First-principles data

Cd2BeSeTe2 [Imm2], (010) face, t_film = 8.5 Å; HSE06; electron affinity χ 3.5 eV